Calculated properties

* bare Cu(111), surface Cu atom (bonded to 9 Cu, and to Hf of the adsorbate; 0.1 Å below the adsorbate-free surface's top heavy atom; one of 2 alike) beside intact adsorbed Hf(OMe)4, coverage 1.14 per nm²: r2SCAN ΔSCF on r2SCAN+rVV10 geometries (remark: its lab check passed, but had no case like this) core-level Cu 2p3/2 binding energy (from the Fermi level, calibrated to one measured line) 932.70 eV, core-level Cu 2p3/2 binding-energy shift (relative to the substrate's own line) -0.11 eV, initial-state part of the Cu 2p3/2 shift (relative to the substrate's own line) -0.22 eV, final-state (screening) part of the Cu 2p3/2 shift (relative to the substrate's own line) 0.11 eV